First-principles data

Compound, Symmetry, Case, Theory, Remark, Result
Pd4/Rh(111), -, "lowest form found, unreacted with the surface", r2SCAN+rVV10, "this method missed its lab check; a larger cell may hold a lower, longer shape; the slab's magnetism may be an artefact", "average adatom–adatom binding energy per atom of the cluster, isolated-adatom reference (positive = attractive) 0.33 eV; energy required to detach a single atom from the cluster onto the bare surface as an isolated adatom 0.53 eV; cluster binding energy per atom with respect to atoms in vacuum (> 0 if bound) 4.04 eV; splitting energy into 2-atom + 2-atom adsorbed clusters 0.75 eV"
"hydroxylated monoclinic ZrO2(-111), with 4.5 bridging OH per nm²", -, "C atom (bonded to 3 H and C) of intact adsorbed SiMe3(OEt), coverage 0.75 per nm²", r2SCAN on r2SCAN+rVV10 geometries, a bond of the surface opens, "ground-state QTAIM charge of C 0.02 e; Bader charge on core-ionised C, counting the hole's positive charge -1.11 e; Bader electrons gained by the adsorbate upon core-hole creation (overestimates the charge transfer) 0.08"
Al2SbAs, P-4m2, "Er on Al's site, an ordered alloy, in the growth that favours it most, with chemical potentials relative to the elements of -2.35 eV for Er and 0 eV for Al", r2SCAN+rVV10 with HSE06 band edges, the defect may not keep this charge in a larger cell; the guest's 4f shell is frozen; not checked against measurements, formation energy at the VBM for charge state +2 2.90 eV; formation energy at the VBM for charge state +1 2.31 eV; formation energy at the VBM for charge state -1 3.79 eV
4H-silicon carbide, No. 186, "P-Mg pair (P_C–Mg_Si), on the quasi-cubic site of C and the quasi-cubic site of Si, net spin 1 μB at charge 0 and 0 μB at charge -1", r2SCAN, -, "total mass-weighted distortion ΔQ (0/-1) 0.74 amu^½ Å; max. atomic displacement, 0/-1 0.06 Å"
the reaction SiI3CH3* → CH3* + SiI3* on Si-terminated HfSi(210) (axes b < c < a), -, -, harmonic transition-state theory on optB88-vdW//rev-vdW-DF2, "the same calculation in rev-vdW-DF2 missed its lab check on barriers; an adsorbate has partly split; it probably has a faster way to split; only an estimate, as no saddle converged", "200 °C forward rate constant, log10(k/s⁻¹) 6.6; 300 °C forward rate constant, log10(k/s⁻¹) 7.9; 400 °C forward rate constant, log10(k/s⁻¹) 8.7; log₁₀(k_−1/s⁻¹), reverse step, per site with θ = 1 for each reacting adsorbate, T = 300 °C 8.7"
bare Al(111), -, "O atom (in O3Ru; bonded to Ru) of reacted RuO4 (split into O3Ru (on Al) and O (on Al)), coverage 0.91 per nm²", r2SCAN+rVV10, other products may be lower, length of the O–Ru bond 1.69 Å; vertical distance above the highest heavy atom of the adsorbate-free surface 2.9 Å
quartz-type germanium dioxide, -, "Y-F pair (Y_Ge–F_O), charge -1, spin 1/2, about C1 symmetry, nucleus: Y with 3 O at 2.06 to 2.09 Å and 1 F at 2.16 Å, part of the defect, 3.11 Å from the atom with the most spin", PBEsol on HSE06 geometries, this charge is never the stable one, integrated spin magnetization in the atom's Voronoi volume 0.040 electrons
aqueous-phase reaction of H2O with Ge(OH)F₂-GeH₃ (Ge cluster model) that breaks the Ge-Ge bond, -, "3 further explicit waters, in pure water, an alternative to the lowest path found, direct path with no adduct", PBE0-D3(BJ)/SMD//B3LYP-D4, this method missed its lab check; ωB97M-V's barriers for Ge and SiGe are far above those from measured etch rates, "ΔG‡(25 °C, largest rise from reactants or any earlier minimum) 170.1 kJ mol⁻¹"
the reaction Ru(CH3)Cl(CO)3* → RuCl(CO)3* + CH3* on Al/Ru-terminated RuAl(110), -, -, harmonic transition-state theory on RPBE//rev-vdW-DF2, -, "200 °C forward rate constant, log10(k/s⁻¹) 3.5; 300 °C forward rate constant, log10(k/s⁻¹) 5.2; 400 °C forward rate constant, log10(k/s⁻¹) 6.4; log₁₀(k_−1/s⁻¹), reverse step, per site with θ = 1 for each reacting adsorbate, T = 300 °C 5.3"
BaSnO3, Pm-3m, "cubic perovskite structure, in tension along [111], other stresses relaxed", r2SCAN, -, length of the most stretched Ba–O bond at 0% tensile strain 2.922 Å; length of the most stretched Ba–O bond at 1% tensile strain 2.940 Å; length of the most stretched Ba–O bond at 2.5% tensile strain 2.966 Å; length of the most stretched Ba–O bond at 5% tensile strain 3.011 Å; length of the most stretched Ba–O bond at 7.5% tensile strain 3.056 Å; length of the most stretched Ba–O bond at 10% tensile strain 3.103 Å
W, Im-3m, "randomly placed Mg atoms on W sites, 6.0 per 100 lattice sites, atoms at rest, averaged over directions", r2SCAN + Kubo-Greenwood on PBEsol geometries, "spin-orbit coupling, which is left out, would probably raise it", residual electrical resistivity 46.5 μΩ cm; ρ_res/c (c = defect concentration) 7.8 μΩ cm per % of sites
"wet-etch step in which OH⁻, with N(CH₃)₄⁺ present, breaks the Si-Si bond of SiH-Si at a corner of a ten-atom silicon cluster terminated by H (cluster model of the (111) Si face), in aqueous solution", -, "3 further explicit waters, etchant at 1 mol/L, its parts already together, associative path", ωB97M-V/C-PCM//B3LYP-D4, this method missed its lab check, "ΔG‡(25 °C, largest rise from reactants or any earlier minimum) 44.9 kJ mol⁻¹; log10 of the Eyring rate constant per bond (s⁻¹) at 25 °C and 1 M preassociated etchant 4.9"